Relaxed structures from a DFT study of a free-standing (10-10) film of 10 cation layers cut from α (corundum, R-3c) Ga2O3; indexed on a 5.0 × 5.0 × 13.4 Å cell, with 7 H2O taken up on each face per 67 Å² cell

They can include metastable forms, forms that only their symmetry keeps from distorting, and reference structures, such as a clean host or a free molecule. Many lattices were held, and may come from another functional. Learned potentials proposed many of the starting structures, and made any amorphous part.

A film (40 Ga, 28 H and 74 O atoms), relaxed in r2SCAN+rVV10:
142
Lattice="4.9907 0 0 0 13.4373 0 0 0 32.7" pbc="T T F"
O 4.644 3.427 6.987
H 4.074 4.179 7.214
H 4.205 2.675 7.435
H 3.215 0.617 7.552
H 1.812 7.427 7.559
H 2.82 10.618 7.625
H 1.007 3.416 7.816
H 2.343 2.446 8.189
H 2.433 9.146 8.234
O 3.374 1.249 8.264
O 1.861 3.314 8.343
O 1.638 8.002 8.314
O 3.083 9.998 8.319
O 1.821 12.396 8.533
O 3.251 5.698 8.567
H 0.853 12.436 8.558
H 4.208 5.791 8.717
H 0.299 1.185 9.186
H 4.664 8.002 9.179
H 0.105 10.911 9.639
H 4.852 4.205 9.689
Ga 2.638 0.293 9.77
Ga 2.364 7.018 9.779
O 4.236 3.459 9.859
Ga 2.489 4.329 9.871
O 0.949 5.607 9.862
O 0.733 10.188 9.856
Ga 2.483 11.032 9.903
O 4.032 12.316 9.868
O 0.838 1.114 9.994
O 4.152 7.872 9.999
O 3.228 5.657 11.224
O 1.764 12.367 11.228
O 3.51 1.15 11.267
Ga 0.008 2.524 11.331
Ga 4.988 6.392 11.325
O 1.477 7.871 11.277
Ga 4.978 9.253 11.331
Ga 0.004 13.09 11.32
O 1.744 3.37 11.409
O 3.237 10.086 11.422
O 0.765 1.126 12.601
O 4.223 7.848 12.608
Ga 2.509 1.949 12.725
Ga 2.477 8.664 12.734
O 4.008 3.361 12.769
Ga 2.494 4.776 12.758
O 0.978 10.08 12.776
Ga 2.494 11.495 12.77
O 0.753 5.604 12.898
O 4.235 12.321 12.9
O 1.733 3.364 14.053
O 3.252 10.082 14.06
Ga 0.006 0.307 14.188
Ga 4.988 4.19 14.201
O 3.474 5.608 14.198
Ga 4.98 7.025 14.192
Ga 4.988 10.908 14.207
O 1.512 12.328 14.202
O 3.254 1.125 14.305
O 1.733 7.843 14.312
O 0.751 5.606 15.505
O 4.237 12.325 15.506
O 0.982 1.133 15.628
Ga 2.493 2.542 15.622
Ga 2.487 6.429 15.628
O 4.006 7.85 15.632
Ga 2.495 9.259 15.629
Ga 2.502 13.15 15.629
O 4.229 3.367 15.768
O 0.758 10.085 15.773
O 3.254 1.13 16.93
O 1.734 7.847 16.934
Ga 4.99 1.956 17.073
O 1.511 3.364 17.07
Ga 4.983 4.786 17.074
Ga 4.989 8.672 17.081
O 3.478 10.082 17.075
Ga 0.007 11.503 17.074
O 3.247 5.608 17.197
O 1.742 12.327 17.197
O 4.229 3.371 18.39
O 0.76 10.089 18.398
Ga 2.495 0.306 18.497
Ga 2.486 4.189 18.51
O 0.98 5.606 18.504
Ga 2.495 7.024 18.501
Ga 2.503 10.907 18.514
O 4.009 12.324 18.502
O 0.758 1.133 18.642
O 4.231 7.851 18.649
O 3.252 5.611 19.803
O 1.742 12.33 19.802
O 3.475 1.135 19.928
Ga 0.001 6.44 19.944
O 1.515 7.853 19.933
Ga 0.001 13.159 19.932
Ga 4.974 2.55 19.968
Ga 0.016 9.265 19.978
O 1.73 3.367 20.095
O 3.263 10.088 20.102
O 0.745 1.13 21.281
O 4.242 7.844 21.292
Ga 2.486 1.966 21.373
O 3.977 3.345 21.426
Ga 2.498 4.826 21.377
Ga 2.507 8.69 21.372
O 1.018 10.063 21.436
Ga 2.504 11.561 21.382
O 0.737 5.557 21.478
O 4.263 12.285 21.474
O 1.662 3.343 22.704
O 3.337 10.1 22.708
Ga 4.981 0.183 22.798
O 3.231 1.026 22.846
O 3.449 5.607 22.842
Ga 4.989 6.885 22.831
O 1.745 7.755 22.843
O 1.541 12.336 22.834
Ga 4.865 4.197 22.925
Ga 0.147 10.923 22.933
H 2.361 7.01 23.015
H 2.604 0.303 23.062
H 2.175 3.212 23.524
H 2.799 10.028 23.517
H 1.719 5.422 23.984
O 0.763 5.516 24.135
H 3.352 12.215 24.144
O 4.32 12.256 24.169
O 0.593 1.214 24.384
O 4.138 3.211 24.389
O 4.361 7.899 24.358
O 0.882 9.964 24.438
H 4.933 2.065 24.469
H 4.843 8.767 24.512
H 3.508 7.793 24.886
H 0.328 0.593 25.076
H 4.311 3.785 25.145
H 0.724 10.594 25.151
H 1.714 8.53 25.267
H 1.583 7.026 25.485
O 2.153 7.778 25.713

A film (40 Ga, 28 H and 74 O atoms), relaxed in r2SCAN+rVV10:
142
Lattice="4.9907 0 0 0 13.4373 0 0 0 33.9" pbc="T T F"
H 1.102 5.234 7.012
O 1.399 5.451 7.898
H 1.414 4.59 8.416
H 3.312 0.699 8.699
H 1.542 7.325 8.79
H 2.771 10.613 8.807
H 3.011 5.659 8.932
H 2.14 2.651 9.298
H 2.417 9.149 9.39
O 3.418 1.292 9.451
O 1.589 7.945 9.534
O 3.055 9.975 9.477
O 1.61 3.434 9.558
H 0.868 12.437 9.722
O 1.835 12.379 9.701
O 3.346 5.684 9.841
H 4.867 3.364 10.249
H 0.319 1.171 10.349
H 0.271 5.578 10.342
H 4.721 7.967 10.382
H 0.109 10.92 10.818
Ga 2.679 0.319 10.878
O 4.268 3.37 11.022
Ga 2.571 4.211 10.976
Ga 2.422 7.035 10.973
O 0.735 10.189 11.026
O 4.038 12.29 11.035
O 0.915 5.645 11.077
Ga 2.481 11.041 11.085
O 0.859 1.083 11.161
O 4.174 7.887 11.191
O 3.195 5.636 12.348
O 3.533 1.106 12.446
O 1.763 12.343 12.414
Ga 0.056 2.5 12.494
O 1.485 7.854 12.462
Ga 4.988 9.269 12.502
Ga 0.013 13.076 12.48
O 1.786 3.361 12.569
Ga 4.929 6.427 12.558
O 3.239 10.073 12.602
O 0.791 1.12 13.775
O 4.22 7.838 13.796
Ga 2.541 1.923 13.883
O 4.03 3.352 13.912
Ga 2.488 4.749 13.904
Ga 2.473 8.669 13.915
Ga 2.501 11.497 13.946
O 0.978 10.064 13.958
O 0.751 5.593 14.057
O 4.249 12.309 14.078
O 1.744 3.357 15.213
O 3.254 10.073 15.239
O 3.474 5.595 15.349
Ga 0.023 0.3 15.353
Ga 0.001 4.174 15.358
Ga 4.987 7.013 15.383
Ga 0 10.903 15.382
O 1.522 12.32 15.382
O 3.272 1.12 15.477
O 1.736 7.832 15.489
O 0.754 5.596 16.668
O 4.246 12.318 16.682
O 0.994 1.128 16.797
Ga 2.499 2.537 16.783
Ga 2.493 6.415 16.791
O 4.008 7.839 16.809
Ga 2.497 9.252 16.808
Ga 2.513 13.144 16.803
O 4.236 3.36 16.93
O 0.761 10.077 16.948
O 3.262 1.125 18.101
O 1.737 7.839 18.105
Ga 0.008 1.948 18.24
O 1.517 3.359 18.234
Ga 4.988 4.777 18.24
Ga 0.014 11.498 18.248
Ga 0.003 8.668 18.255
O 3.483 10.074 18.251
O 3.252 5.601 18.361
O 1.75 12.322 18.371
O 4.235 3.366 19.556
O 0.766 10.085 19.571
Ga 2.503 0.303 19.668
Ga 2.492 4.183 19.676
O 0.986 5.6 19.67
Ga 2.5 7.018 19.67
Ga 2.509 10.904 19.689
O 4.016 12.319 19.675
O 0.765 1.128 19.812
O 4.235 7.845 19.821
O 3.257 5.605 20.969
O 1.749 12.327 20.975
O 3.481 1.132 21.098
Ga 4.98 2.546 21.135
Ga 0.007 6.434 21.111
O 1.52 7.848 21.103
Ga 0.008 13.156 21.104
Ga 0.021 9.261 21.15
O 1.735 3.363 21.262
O 3.268 10.083 21.274
O 0.75 1.126 22.451
Ga 2.491 1.962 22.542
Ga 2.503 4.822 22.544
O 4.246 7.839 22.463
Ga 2.511 8.686 22.542
O 3.982 3.342 22.593
O 0.742 5.554 22.646
O 1.023 10.059 22.609
Ga 2.509 11.557 22.554
O 4.268 12.28 22.645
O 1.666 3.34 23.871
O 3.343 10.096 23.88
Ga 4.985 0.179 23.969
O 3.236 1.024 24.015
O 3.454 5.603 24.009
Ga 0.003 6.881 24
O 1.75 7.751 24.014
O 1.546 12.331 24.006
Ga 4.869 4.193 24.092
Ga 0.152 10.919 24.106
H 2.609 0.302 24.233
H 2.365 7.005 24.185
H 2.178 3.208 24.692
H 2.805 10.024 24.689
H 1.723 5.418 25.152
O 0.766 5.511 25.302
H 3.355 12.212 25.312
O 4.323 12.252 25.339
O 4.366 7.894 25.53
O 0.598 1.211 25.553
H 4.938 2.064 25.638
O 4.145 3.209 25.559
O 0.882 9.96 25.612
H 4.848 8.762 25.683
H 3.512 7.791 26.057
H 0.335 0.592 26.248
H 4.321 3.783 26.313
H 0.719 10.588 26.326
H 1.718 8.533 26.44
H 1.588 7.03 26.662
O 2.158 7.782 26.888

A film (40 Ga, 28 H and 74 O atoms), relaxed in r2SCAN+rVV10:
142
Lattice="4.9907 0 0 0 13.4373 0 0 0 35" pbc="T T F"
H 1.005 5.26 7.012
O 1.375 5.463 7.874
H 1.401 4.598 8.385
H 3.319 0.702 8.652
H 1.54 7.321 8.755
H 2.778 10.611 8.761
H 3.018 5.663 8.889
H 2.147 2.653 9.252
H 2.423 9.147 9.346
O 3.424 1.294 9.405
O 3.061 9.974 9.433
O 1.615 3.435 9.514
O 1.595 7.946 9.494
H 0.874 12.436 9.676
O 1.841 12.378 9.655
O 3.352 5.685 9.797
H 4.87 3.365 10.204
H 0.325 1.172 10.302
H 0.28 5.58 10.3
H 4.73 7.967 10.341
Ga 2.684 0.32 10.831
H 0.115 10.92 10.775
Ga 2.574 4.212 10.933
Ga 2.43 7.036 10.932
O 4.272 3.373 10.978
O 0.922 5.646 11.036
O 0.741 10.19 10.983
Ga 2.488 11.041 11.039
O 4.044 12.29 10.989
O 0.864 1.084 11.114
O 4.182 7.886 11.15
O 3.202 5.637 12.306
O 3.539 1.107 12.399
Ga 0.06 2.501 12.448
O 1.492 7.854 12.422
O 1.77 12.343 12.368
Ga 0.02 13.077 12.433
O 1.79 3.362 12.524
Ga 4.936 6.428 12.517
Ga 0.006 9.268 12.459
O 3.247 10.073 12.558
O 0.796 1.121 13.727
Ga 2.546 1.924 13.834
O 4.228 7.839 13.755
O 4.035 3.353 13.867
Ga 2.495 4.75 13.863
Ga 2.481 8.669 13.874
O 0.987 10.064 13.914
Ga 2.51 11.496 13.899
O 0.758 5.594 14.017
O 4.257 12.308 14.03
O 1.749 3.359 15.167
O 3.262 10.072 15.195
Ga 0.029 0.299 15.304
Ga 0.006 4.175 15.316
O 3.48 5.595 15.309
Ga 0.004 7.014 15.343
Ga 0.009 10.902 15.338
O 1.53 12.32 15.333
O 3.278 1.119 15.427
O 1.744 7.832 15.449
O 0.761 5.598 16.63
O 4.255 12.317 16.634
O 0.999 1.128 16.746
Ga 2.504 2.534 16.734
Ga 2.5 6.418 16.751
O 4.015 7.838 16.771
Ga 2.507 9.253 16.767
Ga 2.521 13.142 16.754
O 4.239 3.361 16.885
O 0.77 10.075 16.904
O 3.265 1.124 18.05
O 1.744 7.838 18.069
Ga 0.011 1.946 18.187
O 1.52 3.361 18.183
Ga 0.006 4.781 18.203
Ga 0.009 8.665 18.22
O 3.495 10.071 18.208
Ga 0.026 11.495 18.2
O 3.256 5.601 18.324
O 1.76 12.319 18.32
O 4.239 3.367 19.505
O 0.783 10.08 19.526
Ga 2.505 0.296 19.616
Ga 2.5 4.185 19.611
O 0.986 5.603 19.645
Ga 2.502 7.024 19.638
Ga 2.524 10.9 19.65
O 4.026 12.317 19.62
O 0.768 1.127 19.758
O 4.245 7.84 19.786
O 3.254 5.605 20.937
O 1.763 12.328 20.924
O 3.483 1.135 21.04
Ga 4.977 2.53 21.079
Ga 0.001 6.449 21.091
O 1.541 7.845 21.086
Ga 0.052 9.275 21.119
Ga 0.015 13.14 21.055
O 1.733 3.36 21.199
O 3.292 10.078 21.227
O 0.752 1.125 22.396
Ga 2.441 4.771 22.437
O 4.287 7.836 22.43
Ga 2.502 1.93 22.495
O 3.988 3.344 22.533
Ga 2.557 8.697 22.506
Ga 2.515 11.559 22.521
O 0.707 5.561 22.648
O 1.045 10.091 22.555
O 4.267 12.292 22.586
O 1.687 3.311 23.804
O 3.36 10.114 23.839
Ga 4.984 0.157 23.914
O 3.418 5.552 23.919
O 3.238 1.009 23.971
Ga 4.926 4.163 24.023
Ga 0.08 6.986 24.022
O 1.778 7.826 23.976
O 1.55 12.346 23.965
Ga 0.189 10.878 24.122
H 2.611 0.279 24.179
H 2.234 3.231 24.613
H 2.772 5.619 24.653
H 2.82 10.027 24.651
H 2.375 7.833 24.75
O 0.857 5.513 25.156
H 3.37 12.199 25.276
O 4.337 12.257 25.298
O 4.111 7.763 25.441
O 0.567 1.223 25.522
O 4.092 3.252 25.461
O 0.93 9.905 25.547
H 4.919 2.05 25.608
H 4.642 8.546 25.701
H 0.52 5.537 26.064
H 0.283 0.586 26.192
H 4.043 3.873 26.204
H 0.826 10.497 26.3
H 3.911 6.603 26.58
O 3.893 5.741 27.095
H 3.621 5.961 27.988

A film (40 Ga, 28 H and 74 O atoms), relaxed in r2SCAN+rVV10:
142
Lattice="4.9907 0 0 0 13.4373 0 0 0 34.2" pbc="T T F"
H 0.756 5.573 6.976
O 1.461 6.185 7.202
H 2.077 5.686 7.776
H 1.524 7.548 8.317
H 2.102 12.433 8.493
H 2.846 9.23 8.926
H 2.714 2.182 8.982
O 3.298 1.246 9.08
O 1.853 3.204 9.069
O 1.737 8.097 9.105
O 3.306 10.125 9.059
O 3.171 5.656 9.237
H 4.14 5.661 9.23
H 1.009 2.789 9.291
H 4.191 1.457 9.415
H 4.232 10.004 9.362
O 1.676 12.407 9.356
H 1.027 9.242 9.843
H 4.687 7.715 9.883
H 4.633 12.334 9.852
H 4.856 4.277 10.409
O 0.742 10.025 10.41
O 4.27 3.489 10.508
Ga 2.465 4.257 10.52
Ga 2.372 6.957 10.508
Ga 2.407 0.391 10.567
O 0.934 5.608 10.567
Ga 2.392 11.032 10.58
O 4.01 12.343 10.602
O 4.153 7.818 10.687
O 0.703 1.118 10.766
O 3.225 5.635 11.902
O 1.737 12.313 11.906
O 3.444 1.132 12.019
Ga 0.014 2.506 11.976
Ga 4.98 6.362 12.041
O 1.476 7.846 11.993
Ga 4.971 9.241 12.017
O 1.74 3.382 12.124
O 3.242 10.084 12.075
Ga 0.014 13.213 12.054
O 4.217 7.846 13.298
O 0.754 1.13 13.375
O 4.016 3.354 13.445
Ga 2.495 4.765 13.438
Ga 2.471 8.653 13.43
O 0.977 10.078 13.435
Ga 2.493 1.964 13.455
Ga 2.506 11.489 13.463
O 0.754 5.599 13.608
O 4.236 12.32 13.577
O 3.254 10.073 14.74
O 1.742 3.365 14.762
Ga 4.983 0.301 14.918
Ga 4.986 4.174 14.884
O 3.47 5.606 14.887
Ga 4.977 7.016 14.892
Ga 0.006 10.905 14.887
O 1.514 12.306 14.895
O 3.243 1.117 15.029
O 1.727 7.844 15.013
O 0.748 5.604 16.203
O 4.232 12.312 16.199
O 0.98 1.116 16.346
Ga 2.495 2.532 16.327
Ga 2.485 6.418 16.326
O 4.001 7.843 16.331
Ga 2.493 9.252 16.323
Ga 2.493 13.14 16.332
O 4.231 3.361 16.457
O 0.756 10.075 16.458
O 3.252 1.119 17.642
O 1.734 7.84 17.641
Ga 4.987 1.949 17.774
O 1.512 3.363 17.755
Ga 4.989 4.776 17.766
Ga 4.987 8.66 17.779
O 3.48 10.07 17.77
Ga 0.007 11.495 17.771
O 3.25 5.604 17.9
O 1.743 12.31 17.892
O 4.24 3.362 19.071
O 0.763 10.07 19.087
Ga 2.496 0.306 19.213
Ga 2.5 4.179 19.184
O 0.977 5.611 19.202
Ga 2.485 7.01 19.212
Ga 2.503 10.9 19.205
O 4.012 12.309 19.208
O 0.75 1.115 19.336
O 4.226 7.842 19.363
O 3.243 5.596 20.525
O 1.738 12.317 20.481
Ga 0.002 2.523 20.648
Ga 4.975 6.422 20.637
Ga 4.99 13.154 20.648
O 3.469 1.122 20.656
O 1.74 3.35 20.723
O 1.513 7.84 20.664
Ga 0.02 9.259 20.671
O 3.266 10.073 20.804
O 0.758 1.105 21.971
O 4.239 7.841 22.031
Ga 2.507 11.558 22.049
Ga 2.491 1.974 22.132
O 4.035 3.342 22.086
Ga 2.47 4.701 22.053
Ga 2.509 8.678 22.08
O 1.018 10.07 22.107
O 0.751 5.604 22.191
O 4.258 12.288 22.192
O 1.78 3.354 23.332
O 3.335 10.128 23.429
Ga 0.028 0.217 23.545
O 3.468 5.575 23.497
Ga 0.099 6.877 23.518
O 1.553 12.326 23.488
O 3.225 0.977 23.611
Ga 0.069 4.073 23.565
Ga 0.123 10.97 23.584
H 2.661 0.169 23.71
O 1.748 7.9 23.687
H 1.459 8.684 24.249
H 2.811 10.277 24.231
H 2.852 5.571 24.253
H 1.54 1.757 24.713
O 0.827 5.525 24.744
H 3.222 7.893 24.704
H 3.35 3.03 24.78
O 4.476 12.298 24.907
O 0.726 1.312 25.003
O 4.143 7.779 25.035
O 0.739 9.811 24.997
H 0.002 2.145 25.126
O 4.251 3.249 25.064
H 4.587 8.672 25.174
H 3.57 12.293 25.26
H 0.386 5.474 25.599
H 1.043 10.352 25.743
H 1.144 12.422 25.914
O 1.914 12.008 26.355
H 1.956 12.417 27.224

A film (40 Ga, 28 H and 74 O atoms), relaxed in r2SCAN+rVV10:
142
Lattice="4.9907 0 0 0 13.4373 0 0 0 34.9" pbc="T T F"
H 2.891 12.649 7.002
O 3.271 12.629 7.883
H 2.508 12.498 8.509
H 3.35 0.828 8.954
H 3.404 10.636 8.989
H 2.89 5.745 9.175
H 2.088 2.539 9.591
H 2.497 8.882 9.599
O 3.176 1.383 9.735
O 1.643 3.441 9.723
O 1.868 8.047 9.706
O 3.394 10.043 9.752
O 1.708 12.377 9.93
H 0.72 3.33 10.049
O 3.322 5.7 10.033
H 1.016 8.414 10.013
H 0.743 12.335 10.063
H 0.289 0.99 10.546
H 3.94 2.533 10.501
H 0.359 5.672 10.519
H 0.163 10.337 10.534
O 4.226 3.308 11.064
Ga 2.581 0.264 11.192
O 0.854 10.086 11.177
Ga 2.572 11.008 11.191
O 4.015 12.402 11.202
Ga 2.581 4.328 11.25
O 0.993 5.665 11.26
Ga 2.607 7.124 11.267
O 0.812 1.118 11.351
O 4.302 7.828 11.482
O 3.261 5.586 12.583
Ga 4.981 9.23 12.644
O 1.748 12.354 12.57
O 3.488 1.152 12.66
Ga 4.989 2.524 12.686
O 1.724 3.379 12.733
Ga 4.984 6.503 12.742
O 1.566 7.837 12.718
Ga 4.977 13.061 12.69
O 3.264 10.116 12.784
O 0.755 1.128 13.955
Ga 2.496 1.944 14.096
O 4 3.368 14.103
Ga 2.483 4.778 14.138
O 4.243 7.86 14.075
Ga 2.504 8.682 14.145
O 0.976 10.075 14.115
Ga 2.482 11.486 14.106
O 0.753 5.605 14.259
O 4.224 12.318 14.269
O 1.727 3.358 15.399
O 3.242 10.086 15.444
Ga 4.99 0.297 15.546
Ga 4.978 4.193 15.552
O 3.472 5.595 15.577
Ga 0.006 7.028 15.611
Ga 4.99 10.893 15.561
O 1.507 12.322 15.553
O 3.25 1.124 15.671
O 1.747 7.844 15.722
O 0.757 5.601 16.875
O 4.233 12.319 16.871
O 0.979 1.125 16.981
Ga 2.492 2.531 16.977
Ga 2.495 6.429 17.015
O 4.007 7.839 17.044
Ga 2.491 9.257 17.019
Ga 2.495 13.135 16.991
O 4.227 3.36 17.114
O 0.752 10.08 17.144
O 3.247 1.121 18.295
O 1.734 7.842 18.338
Ga 4.986 1.943 18.424
O 1.51 3.363 18.41
Ga 4.989 4.773 18.44
Ga 0.002 11.503 18.44
Ga 4.99 8.669 18.476
O 3.478 10.075 18.459
O 3.252 5.601 18.58
O 1.74 12.317 18.559
O 4.237 3.359 19.731
Ga 2.497 4.177 19.848
O 0.76 10.075 19.774
Ga 2.494 0.307 19.873
O 0.975 5.608 19.876
Ga 2.485 7.01 19.902
Ga 2.499 10.905 19.887
O 4.008 12.315 19.88
O 0.748 1.117 19.993
O 4.225 7.843 20.055
O 3.243 5.595 21.2
O 1.736 12.32 21.154
O 3.466 1.124 21.318
Ga 4.99 2.523 21.309
Ga 4.975 6.422 21.315
Ga 4.987 13.156 21.319
O 1.738 3.349 21.388
O 1.511 7.839 21.351
Ga 0.017 9.261 21.358
O 3.262 10.076 21.487
O 0.755 1.105 22.636
O 4.034 3.341 22.75
Ga 2.47 4.699 22.724
O 4.236 7.842 22.717
Ga 2.504 11.56 22.725
Ga 2.488 1.973 22.794
Ga 2.507 8.681 22.767
O 1.016 10.072 22.791
O 0.75 5.603 22.867
O 4.256 12.29 22.865
O 1.778 3.351 23.999
O 3.332 10.131 24.111
Ga 0.027 0.22 24.214
Ga 0.068 4.07 24.232
O 3.467 5.57 24.171
Ga 0.098 6.876 24.198
O 1.551 12.329 24.162
O 3.223 0.98 24.275
Ga 0.121 10.972 24.266
H 2.659 0.173 24.38
O 1.745 7.901 24.373
H 2.851 5.562 24.927
H 1.454 8.685 24.935
H 2.808 10.281 24.913
H 1.537 1.762 25.378
H 3.348 3.024 25.445
O 0.825 5.519 25.418
H 3.218 7.888 25.385
O 4.472 12.305 25.581
O 0.726 1.313 25.672
O 4.248 3.245 25.731
O 4.14 7.775 25.715
O 0.734 9.815 25.68
H 4.989 2.147 25.795
H 4.581 8.669 25.855
H 3.566 12.299 25.933
H 0.384 5.465 26.272
H 1.037 10.356 26.427
H 1.142 12.434 26.59
O 1.911 12.021 27.033
H 1.957 12.437 27.898
